Computed values

Formula; Case; Theory; Remark; NQCC C_Q for ¹⁷O [MHz]; EFG asymmetry parameter η
InGaZnO4 (amorphous, quench rate = 3 K/ps); O atom (bonded to 2 Ga and 1 Zn at 1.88 to 1.97 Å), no defects, quench #2; r2SCAN meta-GGA; "such values missed their lab check; a learned potential made the glass"; 4.81; 0.60